When aluminum tantalate (AlTaO4) (Cmc2_1, No. 36) (on the lattice of ScTaO4) is calculated with r²SCANh, the computed direct gap E_g,dir is 4.855 eV. When SnHgSeTe (Pmm2, No. 25) (+4.5% uniaxial strain along [010]) is calculated with PET-OMat-S (machine-learned potential), the E_strain is 11.27 meV/atom and the stress along the uniaxial loading direction (positive for tension) is 2.559 GPa.